DD-r²SCAN predicts that Hf on Al's site in alpha-Al2O3 in R-3c (net spin 0 μB at charge +1 and 1 μB at charge 0) has a mass-weighted displacement ΔQ between the charge states (+1/0) of 1.15 amu^½ Å and a largest displacement of an atom between the charge states (+1/0) of 0.09 Å.
hybrid DFT (HSE06) gives an O-site vacancy near the SiO2 (nitrided)/SiC (4H, polar faces) interface (2.3 Å inside amorphous SiO2 from interface 2 between nitrided SiO2 and the (000-1) C face of 4H-SiC, 2-fold Si-coordinated site) (remark: one site in one model; not converged with the cell's size; this method missed its lab check; includes rebonding) a mass-weighted displacement ΔQ between the charge states (+2/0) of 11.3 amu^½ Å.
HISS gives Na_Hf in monoclinic HfO2 (μ_tot(q = -1) = 0 μB, μ_tot(q = -2) = 1 μB) (remark: one charge is never the lowest (negative U)) a mass-weighted displacement ΔQ between the charge states (-1/-2) of 6.99 amu^½ Å and a largest displacement of an atom between the charge states (-1/-2) of 1.51 Å.
DD-r²SCAN gives C_i in 4H-SiC (μ_tot(q = -1) = 1 μB, μ_tot(q = -2) = 0 μB) a mass-weighted displacement ΔQ between the charge states (-1/-2) of 1.07 amu^½ Å and a largest displacement of an atom between the charge states (-1/-2) of 0.12 Å.
hybrid DFT (HSE06) gives H_i point defect near the interface of a-Al2O3 on a-InGaZn4O7 (depth of 1.5 Å in amorphous Al2O3 from interface 2, 1 O neighbor(s) in charge state +1, 2 Al neighbor(s) in charge state -1) (remark: one site in one model; one charge is only metastable; its depth differs with its charge; this method missed its lab check; includes rebonding) a mass-weighted displacement ΔQ between the charge states (+1/-1) of 6.8 amu^½ Å.
DD-r²SCAN predicts that the v_N-H_i associate in α-GaN (μ_tot(q = +1) = 1 μB, μ_tot(q = 0) = 0 μB) (remark: one charge is never the lowest (negative U)) has a mass-weighted displacement ΔQ between the charge states (+1/0) of 3.31 amu^½ Å and a largest displacement of an atom between the charge states (+1/0) of 0.43 Å.
hybrid DFT (HSE06) predicts that O vacancy close to the Si(111)/SiO2 interface (distance to interface 2 = 1.0 Å, in a-SiO2, Si coordination number 2) (remark: one site in one model; one charge is only metastable; not converged with the cell's size; this method missed its lab check; includes rebonding) has a mass-weighted displacement ΔQ between the charge states (+2/0) of 15.4 amu^½ Å.
DD-r²SCAN predicts that Sc_i in Si-I (μ_tot(q = +1) = 2 μB, μ_tot(q = 0) = 3 μB) (remark: the spin is unsure) has a mass-weighted displacement ΔQ between the charge states (+1/0) of 0.78 amu^½ Å and a largest displacement of an atom between the charge states (+1/0) of 0.05 Å.
DD-r²SCAN predicts that Al on Si's site in α-quartz SiO2 in P3221 (net spin 1 μB at charge 0 and 0 μB at charge -1) has a mass-weighted displacement ΔQ between the charge states (0/-1) of 2.21 amu^½ Å and a largest displacement of an atom between the charge states (0/-1) of 0.17 Å.
DFT (r2SCAN) predicts that W on Zr's site in monoclinic ZrO2 in P21/c (net spin 1 μB at charge +1 and 2 μB at charge 0) has a mass-weighted displacement ΔQ between the charge states (+1/0) of 1.52 amu^½ Å and a largest displacement of an atom between the charge states (+1/0) of 0.11 Å.
DD-r²SCAN gives the v_O-H_i associate in monoclinic Ga2O3 (O site with Ga coordination number 3 and average bond distance 1.91 Å, supercell moment 1 μB for charge +2, 0 μB for charge +1, metastable atomic arrangement for charge +1) (remark: one charge is never the lowest (negative U); the pair isn't bound at some charges) a mass-weighted displacement ΔQ between the charge states (+2/+1) of 3.72 amu^½ Å and a largest displacement of an atom between the charge states (+2/+1) of 0.32 Å.
hybrid DFT (HSE06) gives v_Ge in zincblende Si0.5Ge0.5 in F-43m, #216 (ordered alloy, total magnetic moment 0 μB for q = 0 and 1 μB for q = -1) (remark: the same atoms are lower as another defect; the spin is unsure) a mass-weighted displacement ΔQ between the charge states (0/-1) of 3.60 amu^½ Å and a largest displacement of an atom between the charge states (0/-1) of 0.23 Å.